DFT results

Ni substituting for Pt (11-fold site) in Pt2Ge [P31m] (1 in 18) was studied in r²SCAN, where its density of states within about 0.4 eV of the Fermi level equals 0.225 states/eV per atom.

Within HSE06, a neutral Bi vacancy in Ca2BiAs [P4/mmm] (32-atom cell) is found to have a density of states within about 0.4 eV of the Fermi level of 0.352 states/eV per atom.

Within PBEsol+DMFT, the (001) surface of Hf2Mo2C3 [C2/m] (15.6 Å film) is found to have a largest lasting moment of a d shell in the paramagnet of 0.244 μB, a largest instantaneous moment of a d shell of 1.762 μB and a mass enhancement of the quasiparticles of 1.102.

Within r²SCAN, the (110) surface of MgPtPdAl [F-43m] (13.1 Å film) is found to have a mean distance to the nearest neighbour of 2.621 Å, a distance between the film's outermost nuclei of 11.42 Å and a shortest distance between two atoms of 2.545 Å.

Within GGA-PBEsol, ordered FeSc2Si0.5Ge1.5 [Cm] is found to have a volume of 16 Å³/atom.

Within r2SCAN+rVV10, the (010) surface of NiAu5Cu6 [Cmmm] (11.7 Å film) is found to have a work function of 4.9 eV.

Within HISS, AgIn [P21/m] is found to have a density of states within about 0.2 eV of the Fermi level of 0.260 states/eV per atom and a mean Fermi velocity of 12.31 10⁵ m/s.

Within r²SCAN, a neutral vacancy on the vanadium sublattice (v_V) (site 1 of 2) in CaHfV2O8 [I-4m2] (36-atom cell) is found to have a net spin moment of the cell of 3 μB.

Within PET-OMat-S (machine-learned potential), the (111) surface of Y3Al [Pm-3m] (5.4 Å film) is found to have a surface energy of 0.9 J/m2.

Within GGA-PBEsol, a neutral Mo-on-Ta antisite (next to 8 Ta) in Ta7Mo [Im-3m] (32-atom cell) is found to have a density of states within about 0.4 eV of the Fermi level of 1.157 states/eV per atom.

Within r²SCAN, the (100) surface of LiAg3Cl4 [I-42m] (8.7 Å film) is found to have an ionization energy of 7.3 eV.

Within GGA-PBEsol, Sc2NiAg [P4/mmm] is found to have a lowest optical phonon at the zone centre (negative if imaginary) of 106.2 cm⁻¹.